First-principles data

* neutral complex [Zr(C8H4O4)(OH)2(H2O)3] in water, capped octahedral, singlet, ligand bound by 2 carboxyl O; ligand, in any protonation state: phthalate: B3LYP-D4/C-PCM with no outer waters oxygen–hydrogen bond length for the most positive hydrogen 0.972 angstrom, E_ZPE 544.8 kJ/mol, zirconium coordination number (CN) 7
* CuAl2 [I4/mcm, No. 140], randomly distributed substitutional Pd on Cu sites, 2.9 defects per 100 lattice sites, i.e. 9% of the Cu sublattice: GGA-PBEsol d_min(Pd–Pd) 2.62 angstrom, smallest separation between any palladium atom and its nearest copper neighbour 2.45 angstrom, smallest separation between any palladium atom and its nearest aluminum neighbour 2.56 angstrom, d_min(Cu–Cu) 2.34 angstrom, smallest separation between any copper atom and its nearest aluminum neighbour 2.52 angstrom, d_min(Al–Al) 2.69 angstrom